Simulation summary

Compound & System & Functional & Remark & Calculated band gap (counting any defect levels) [eV] \\
\hline
titanium-doped HfO$_{2}$, monoclinic P21/c polymorph, 12.5% cation-site doping & epitaxially strained to the (111) plane of the polar phase at -2% biaxial strain, in its own lowest-energy orientation, single Hf$_{28}$Ti$_{4}$O$_{64}$ SQS & HSE06 on r2SCAN+rVV10 geometries & not checked against measurements; the monoclinic phase is strongly distorted & 4.8 \\
monoclinic (P21/c) HfO2 with Sn on 6.25% of the cation sites & clamped to the polar phase's (111) plane at 0% biaxial strain, in its own lowest orientation, one quasi-random Hf30Sn2O64 cell & HSE06 on r2SCAN+rVV10 geometries & not checked against measurements; the monoclinic phase is strongly distorted & 5.8 \\